DFT results

[DFT (PBEsol)] ordered AgGeSiAs2.5P0.5 (P1, No. 1): polycrystalline longitudinal sound velocity = 4.533 km/s, transverse elastic wave velocity in the polycrystal = 2.263 km/s, θD from elastic constants = 268.6 K
[DFT (PBEsol)] Hf3TaNb2Au2 (I4mm, No. 107): polycrystalline longitudinal sound velocity = 3.956 km/s, transverse elastic wave velocity in the polycrystal = 1.852 km/s, θD from elastic constants = 234.5 K
[DFT (PBEsol)] Ni3Ag2AuIn6 (R-3, No. 148): polycrystalline longitudinal sound velocity = 3.724 km/s, transverse elastic wave velocity in the polycrystal = 1.684 km/s, θD from elastic constants = 210.4 K
[DFT (PBEsol)] NbMoNi4Si6 (Pm, No. 6) (remark: doubtful: it relaxed to a cell whose proportions differ from the given one's by over 8%): polycrystalline longitudinal sound velocity = 6.934 km/s, transverse elastic wave velocity in the polycrystal = 3.684 km/s, θD from elastic constants = 511.9 K
[DFT (PBEsol)] NiPt2Pd (P4/mmm): polycrystalline longitudinal sound velocity = 4.674 km/s, transverse elastic wave velocity in the polycrystal = 2.314 km/s, θD from elastic constants = 322.3 K
[DFT (PBEsol)] ordered Zr2Si0.75Ge0.25 (P422, No. 89): polycrystalline longitudinal sound velocity = 6.275 km/s, transverse elastic wave velocity in the polycrystal = 3.756 km/s, θD from elastic constants = 463.6 K
[PET-OMAD-S (machine-learned potential)] ZrRu2Ge (Fm-3m): polycrystalline longitudinal sound velocity = 5.879 km/s, transverse elastic wave velocity in the polycrystal = 3.180 km/s, θD from elastic constants = 428.8 K
[PET-OMAD-S (machine-learned potential)] TaWCr2 (Fm-3m, No. 225): polycrystalline longitudinal sound velocity = 5.110 km/s, transverse elastic wave velocity in the polycrystal = 2.554 km/s, θD from elastic constants = 355.2 K
[DFT (PBEsol)] Mg3Pd6AgAu2 (C2/m, No. 12): polycrystalline longitudinal sound velocity = 4.374 km/s, transverse elastic wave velocity in the polycrystal = 2.114 km/s, θD from elastic constants = 283.8 K
[hybrid DFT (HSE06)] ordered ZnTe0.25Se0.75 (Cm, No. 8): polycrystalline longitudinal sound velocity = 3.308 km/s, transverse elastic wave velocity in the polycrystal = 1.571 km/s, θD from elastic constants = 171.2 K
[DFT (LDA)] ScRhSe (F-43m): polycrystalline longitudinal sound velocity = 5.184 km/s, transverse elastic wave velocity in the polycrystal = 2.408 km/s, θD from elastic constants = 310.0 K
[DFT (PBEsol)] TaCoCuAl (F-43m, No. 216): polycrystalline longitudinal sound velocity = 5.213 km/s, transverse elastic wave velocity in the polycrystal = 2.405 km/s, θD from elastic constants = 342.0 K
[DFT (PBEsol)] ordered GaAlSTe0.5Se1.5 (P1, No. 1): polycrystalline longitudinal sound velocity = 3.717 km/s, transverse elastic wave velocity in the polycrystal = 2.200 km/s, θD from elastic constants = 249.1 K
[BLYP] K2YO6Br (Fm-3m, No. 225): polycrystalline longitudinal sound velocity = 6.795 km/s, transverse elastic wave velocity in the polycrystal = 4.063 km/s, θD from elastic constants = 556.3 K
[hybrid DFT (HSE06)] Ti3FeIrGa3 (P-6): polycrystalline longitudinal sound velocity = 5.689 km/s, transverse elastic wave velocity in the polycrystal = 3.135 km/s, θD from elastic constants = 422.8 K
[PET-MAD-S 1.6 (machine-learned potential)] Cd3Te2Cl2 (I2_13, No. 199): polycrystalline longitudinal sound velocity = 2.101 km/s, transverse elastic wave velocity in the polycrystal = 1.149 km/s, θD from elastic constants = 123.1 K
[DFT (PBEsol)] Zn7Rh (Fm-3m): polycrystalline longitudinal sound velocity = 4.623 km/s, transverse elastic wave velocity in the polycrystal = 2.264 km/s, θD from elastic constants = 317.7 K
[DFT (PBEsol)] ZrSc5C3 (Cm, No. 8): polycrystalline longitudinal sound velocity = 6.521 km/s, transverse elastic wave velocity in the polycrystal = 3.709 km/s, θD from elastic constants = 476.8 K
[DFT (PBEsol)] Y4Ga3Si (Cm, No. 8) (remark: doubtful: it relaxed to a cell whose proportions differ from the given one's by over 8%): polycrystalline longitudinal sound velocity = 5.252 km/s, transverse elastic wave velocity in the polycrystal = 3.137 km/s, θD from elastic constants = 365.5 K
[PET-OMAD-S (machine-learned potential)] RuRhP (F-43m, No. 216): polycrystalline longitudinal sound velocity = 5.604 km/s, transverse elastic wave velocity in the polycrystal = 2.604 km/s, θD from elastic constants = 364.7 K
[DFT (PBEsol)] SrZnInSi2 (Imm2, No. 44): polycrystalline longitudinal sound velocity = 4.354 km/s, transverse elastic wave velocity in the polycrystal = 2.214 km/s, θD from elastic constants = 267.7 K
[DFT (PBEsol)] ordered KLiTe0.75Se0.25 (Pm, No. 6): polycrystalline longitudinal sound velocity = 3.575 km/s, transverse elastic wave velocity in the polycrystal = 2.115 km/s, θD from elastic constants = 233.0 K
[PET-OMAD-S (machine-learned potential)] VMo (Fd-3m, No. 227): polycrystalline longitudinal sound velocity = 5.804 km/s, transverse elastic wave velocity in the polycrystal = 2.564 km/s, θD from elastic constants = 356.7 K
[DFT (PBEsol)] ordered Zn0.5Hg1.5WO4 (P1, No. 1): polycrystalline longitudinal sound velocity = 2.969 km/s, transverse elastic wave velocity in the polycrystal = 1.555 km/s, θD from elastic constants = 207.4 K